Calculated properties

Ti3NSe (Cmcm) was studied in r2SCAN, where its 11 component of the elastic stiffness tensor in Voigt notation equals 259 GPa, its 12 component of the elastic stiffness tensor in Voigt notation equals 111 GPa, its 13 component of the elastic stiffness tensor in Voigt notation equals 124 GPa, its 22 component of the elastic stiffness tensor in Voigt notation equals 198 GPa, its 23 component of the elastic stiffness tensor in Voigt notation equals 116 GPa and its 33 component of the elastic stiffness tensor in Voigt notation equals 352 GPa.
Co4Ga (I4/m) was studied in r2SCAN, where its 16 component of the elastic stiffness tensor in Voigt notation equals -59.4 GPa.
Within r2SCAN, monoclinic Ba2Ca(HPO4)2(H2PO4)2 (P21/c) is found to have a 44 component of the elastic stiffness tensor in Voigt notation of 29.4 GPa, a 55 component of the elastic stiffness tensor in Voigt notation of 30.7 GPa, a 66 component of the elastic stiffness tensor in Voigt notation of 30.5 GPa, a 15 component of the elastic stiffness tensor in Voigt notation of -5.3 GPa, a 25 component of the elastic stiffness tensor in Voigt notation of -3.7 GPa and a 35 component of the elastic stiffness tensor in Voigt notation of 0.1 GPa.
rhombohedral MgPtF6 (R-3) was studied in r2SCAN, where its 15 component of the elastic stiffness tensor in Voigt notation equals 1.8 GPa.
Within r2SCAN, tetragonal Pd7InBi2 (I4/mmm) is found to have a 11 component of the elastic stiffness tensor in Voigt notation of 151 GPa, a 12 component of the elastic stiffness tensor in Voigt notation of 115 GPa, a 13 component of the elastic stiffness tensor in Voigt notation of 109 GPa, a 33 component of the elastic stiffness tensor in Voigt notation of 171 GPa, a 44 component of the elastic stiffness tensor in Voigt notation of 51.6 GPa and a 66 component of the elastic stiffness tensor in Voigt notation of 62.6 GPa.
Within r2SCAN+U, monoclinic ZnTiV(PO4)3 (Cc) is found to have a 44 component of the elastic stiffness tensor in Voigt notation of 60.9 GPa, a 55 component of the elastic stiffness tensor in Voigt notation of 49.0 GPa, a 66 component of the elastic stiffness tensor in Voigt notation of 41.8 GPa, a 15 component of the elastic stiffness tensor in Voigt notation of -6.6 GPa, a 25 component of the elastic stiffness tensor in Voigt notation of 6.8 GPa and a 35 component of the elastic stiffness tensor in Voigt notation of 25.8 GPa.
hexagonal GdPdHg (P-62m) was studied in r2SCAN, where its 11 component of the elastic stiffness tensor in Voigt notation equals 133 GPa, its 12 component of the elastic stiffness tensor in Voigt notation equals 84.6 GPa, its 13 component of the elastic stiffness tensor in Voigt notation equals 79.3 GPa, its 33 component of the elastic stiffness tensor in Voigt notation equals 101 GPa and its 44 component of the elastic stiffness tensor in Voigt notation equals 36.8 GPa.
tetragonal La7Bi3N2 (I4/mmm) was studied in r2SCAN+rVV10, where its 11 component of the elastic stiffness tensor in Voigt notation equals 117 GPa, its 12 component of the elastic stiffness tensor in Voigt notation equals 31.9 GPa, its 13 component of the elastic stiffness tensor in Voigt notation equals 40.2 GPa, its 33 component of the elastic stiffness tensor in Voigt notation equals 118 GPa, its 44 component of the elastic stiffness tensor in Voigt notation equals 23.3 GPa and its 66 component of the elastic stiffness tensor in Voigt notation equals 36.4 GPa.
Within r2SCAN, orthorhombic Ti (Cmcm) is found to have a 11 component of the elastic stiffness tensor in Voigt notation of 230 GPa, a 12 component of the elastic stiffness tensor in Voigt notation of 67.6 GPa, a 13 component of the elastic stiffness tensor in Voigt notation of 83.1 GPa, a 22 component of the elastic stiffness tensor in Voigt notation of 135 GPa, a 23 component of the elastic stiffness tensor in Voigt notation of 64.6 GPa and a 33 component of the elastic stiffness tensor in Voigt notation of 146 GPa.
Within r2SCAN, Y2Rh6B (Fm-3m) is found to have a 11 component of the elastic stiffness tensor in Voigt notation of 285 GPa, a 12 component of the elastic stiffness tensor in Voigt notation of 141 GPa and a 44 component of the elastic stiffness tensor in Voigt notation of 96.3 GPa.
Within r2SCAN+rVV10, MgCdSn2P4 (I-4) is found to have a 11 component of the elastic stiffness tensor in Voigt notation of 92.0 GPa, a 12 component of the elastic stiffness tensor in Voigt notation of 52.4 GPa, a 13 component of the elastic stiffness tensor in Voigt notation of 53.8 GPa, a 33 component of the elastic stiffness tensor in Voigt notation of 88.6 GPa, a 44 component of the elastic stiffness tensor in Voigt notation of 41.5 GPa and a 66 component of the elastic stiffness tensor in Voigt notation of 39.5 GPa.
orthorhombic YMn2GeC (Cmcm) was studied in r2SCAN, where its 11 component of the elastic stiffness tensor in Voigt notation equals 186 GPa, its 12 component of the elastic stiffness tensor in Voigt notation equals 67.7 GPa, its 13 component of the elastic stiffness tensor in Voigt notation equals 74.4 GPa, its 22 component of the elastic stiffness tensor in Voigt notation equals 164 GPa, its 23 component of the elastic stiffness tensor in Voigt notation equals 24.6 GPa and its 33 component of the elastic stiffness tensor in Voigt notation equals 206 GPa.
Within r2SCAN, orthorhombic Sr3Mg6In5 (Immm) is found to have a 11 component of the elastic stiffness tensor in Voigt notation of 83.1 GPa, a 12 component of the elastic stiffness tensor in Voigt notation of 32.7 GPa, a 13 component of the elastic stiffness tensor in Voigt notation of 9.9 GPa, a 22 component of the elastic stiffness tensor in Voigt notation of 42.5 GPa, a 23 component of the elastic stiffness tensor in Voigt notation of 28.2 GPa and a 33 component of the elastic stiffness tensor in Voigt notation of 71.7 GPa.
orthorhombic SrCa2Ge4 (Immm) was studied in r2SCAN, where its 44 component of the elastic stiffness tensor in Voigt notation equals 29.2 GPa, its 55 component of the elastic stiffness tensor in Voigt notation equals 24.0 GPa and its 66 component of the elastic stiffness tensor in Voigt notation equals 42.3 GPa.
orthorhombic Rb2SnO2 (P212121) was studied in r2SCAN, where its 11 component of the elastic stiffness tensor in Voigt notation equals 47.6 GPa, its 12 component of the elastic stiffness tensor in Voigt notation equals 11.2 GPa, its 13 component of the elastic stiffness tensor in Voigt notation equals 5.0 GPa, its 22 component of the elastic stiffness tensor in Voigt notation equals 42.0 GPa, its 23 component of the elastic stiffness tensor in Voigt notation equals 8.9 GPa and its 33 component of the elastic stiffness tensor in Voigt notation equals 37.7 GPa.
Within r2SCAN, monoclinic Pd5Pt5Zn2 (C2/m) is found to have a 44 component of the elastic stiffness tensor in Voigt notation of 77.3 GPa, a 55 component of the elastic stiffness tensor in Voigt notation of 93.3 GPa, a 66 component of the elastic stiffness tensor in Voigt notation of 75.8 GPa, a 15 component of the elastic stiffness tensor in Voigt notation of -7.1 GPa, a 25 component of the elastic stiffness tensor in Voigt notation of 6.1 GPa and a 35 component of the elastic stiffness tensor in Voigt notation of -4.1 GPa.
hexagonal LaMgZn (P-62m) was studied in r2SCAN, where its 11 component of the elastic stiffness tensor in Voigt notation equals 62.9 GPa, its 12 component of the elastic stiffness tensor in Voigt notation equals 32.5 GPa, its 13 component of the elastic stiffness tensor in Voigt notation equals 34.1 GPa, its 33 component of the elastic stiffness tensor in Voigt notation equals 79.0 GPa and its 44 component of the elastic stiffness tensor in Voigt notation equals 32.2 GPa.
orthorhombic Co5NiGa6 (Cmmm) was studied in r2SCAN, where its 44 component of the elastic stiffness tensor in Voigt notation equals 113 GPa, its 55 component of the elastic stiffness tensor in Voigt notation equals 113 GPa and its 66 component of the elastic stiffness tensor in Voigt notation equals 45.6 GPa.
tetragonal ordered Sc2Ga2.5Al0.5 (P4/m) was studied in r2SCAN, where its 11 component of the elastic stiffness tensor in Voigt notation equals 156 GPa, its 12 component of the elastic stiffness tensor in Voigt notation equals 55.3 GPa, its 13 component of the elastic stiffness tensor in Voigt notation equals 57.9 GPa, its 33 component of the elastic stiffness tensor in Voigt notation equals 153 GPa, its 44 component of the elastic stiffness tensor in Voigt notation equals 81.0 GPa and its 66 component of the elastic stiffness tensor in Voigt notation equals 49.0 GPa.
monoclinic NiAuAs4 (P21/c) was studied in r2SCAN, where its 11 component of the elastic stiffness tensor in Voigt notation equals 230 GPa, its 12 component of the elastic stiffness tensor in Voigt notation equals 56.6 GPa, its 13 component of the elastic stiffness tensor in Voigt notation equals 56.4 GPa, its 22 component of the elastic stiffness tensor in Voigt notation equals 227 GPa, its 23 component of the elastic stiffness tensor in Voigt notation equals 55.3 GPa and its 33 component of the elastic stiffness tensor in Voigt notation equals 226 GPa.
Within r2SCAN, CoMn2Ti2S8 (C2/m) is found to have a 11 component of the elastic stiffness tensor in Voigt notation of 91.8 GPa, a 12 component of the elastic stiffness tensor in Voigt notation of 34.8 GPa, a 13 component of the elastic stiffness tensor in Voigt notation of 33.2 GPa, a 22 component of the elastic stiffness tensor in Voigt notation of 142 GPa, a 23 component of the elastic stiffness tensor in Voigt notation of 40.5 GPa and a 33 component of the elastic stiffness tensor in Voigt notation of 123 GPa.
monoclinic TiTaSe4 (P2/m) was studied in r2SCAN+rVV10, where its 11 component of the elastic stiffness tensor in Voigt notation equals 135 GPa, its 12 component of the elastic stiffness tensor in Voigt notation equals 28.5 GPa, its 13 component of the elastic stiffness tensor in Voigt notation equals 9.8 GPa, its 22 component of the elastic stiffness tensor in Voigt notation equals 135 GPa, its 23 component of the elastic stiffness tensor in Voigt notation equals 10.3 GPa and its 33 component of the elastic stiffness tensor in Voigt notation equals 43.7 GPa.
orthorhombic SrPd2Ga5 (Immm) was studied in r2SCAN, where its 11 component of the elastic stiffness tensor in Voigt notation equals 120 GPa, its 12 component of the elastic stiffness tensor in Voigt notation equals 59.0 GPa, its 13 component of the elastic stiffness tensor in Voigt notation equals 37.6 GPa, its 22 component of the elastic stiffness tensor in Voigt notation equals 131 GPa, its 23 component of the elastic stiffness tensor in Voigt notation equals 64.4 GPa and its 33 component of the elastic stiffness tensor in Voigt notation equals 143 GPa.
orthorhombic Pt3V2Se8 (Pbam) was studied in r2SCAN, where its 44 component of the elastic stiffness tensor in Voigt notation equals 5.1 GPa, its 55 component of the elastic stiffness tensor in Voigt notation equals 15.0 GPa and its 66 component of the elastic stiffness tensor in Voigt notation equals 34.6 GPa.